First-principles data

| Compound | Case | Functional | Remark | Magnitude of the vacuum-level step across the film [eV] |
|---|---|---|---|---|
| free-standing α-PbO$_2$-type (Pbcn) TiO$_2$(001) slab with 6 cation layers | indexed on a 4.5 × 5.5 × 4.9 Å cell, 2×1 cell, with 2 HF taken up on each face per 50 Å² cell | PBEsol on r2SCAN+rVV10 geometries | not checked against measurements; sensitive to the arrangement of H | 0.00 |
| vacuum-separated Hf$_{0.5}$Zr$_{0.5}$O$_2$ (100) slab containing 8 cation planes and constructed from the tetragonal structure (space group P42/nmc) | indexed on a 3.6 × 3.6 × 5.2 Å cell, Hf and Zr in alternate planes, with 3 NH3 taken up on each face per 37 Å² cell | LDA on r2SCAN+rVV10 geometries | not checked against measurements; some molecules are loosely bound and turn easily; sensitive to the arrangement of H | 0.00 |